DFT results

Ti3SiO8 in #14
functional: HSE06
formation energy: -3.04 eV per atom

AsCl5 (arsenic(V) chloride) in #129
functional: HSE06
calculated least direct gap: 2.60 eV

MnCrF7 in #20
functional: r2SCAN+U+rVV10
volume: 11.0 Å³ per atom

V3PdSb3 in #151
functional: r2SCAN+rVV10
density: 7.69 g/cm³
cohesive energy: 4.25 eV/atom
states at Fermi level: 0.353 per eV per atom

Sr4Ca2PbSnO2 in #65
functional: r2SCAN+rVV10
bulk modulus: 53 GPa

pseudobrookite iron(III) titanate
functional: r²SCAN
gain of a spin spiral over the lowest collinear order: 0.0 meV per magnetic atom
twist of the spin spiral: 0 ° per nm
angle from collinear of the spiral's nearest spins that turn: 0.00 °

LiBiSe2 in P3m1
functional: r2SCAN+rVV10
formation energy: -0.81 eV per atom

MgTi4Fe2 in I4/mmm, (105) surface
functional: r²SCAN
surface energy: 1.85 J/m²

CuFeO2 in Amm2
functional: r2SCAN+U
gain of the lowest order found, collinear or not, over the try's own: 4.9 meV per magnetic atom
gain of a non-collinear order with the crystal held: 4.0 meV per magnetic atom
angle between the nearest spins that lie on no one line: 120 °
gain of a non-collinear order over the lowest collinear one: 4.9 meV per magnetic atom
gain of a non-coplanar order over the lowest flat or collinear one: 0.0 meV per magnetic atom
lead of the lowest order, collinear or not, over parallel spins: 126 meV per magnetic atom

Mn3TaN4 in P-43m
functional: r²SCAN
largest atomic moment: 3.48 μB
magnetisation: 0.47 T
size of the spin polarisation at Fermi level: 100 %
lead of parallel spins over the best other order: -313 meV per magnetic atom

K3Mg3Co5Te4O24 in #149, no spin
functional: r2SCAN+rVV10
shear modulus: 32 GPa
Young's modulus: 81.1 GPa

Bi2IrSe5 in #2
functional: r2SCAN+rVV10
density: 7.64 g/cm³
energy above competing phases: 76 meV/atom
cohesive energy: 3.63 eV/atom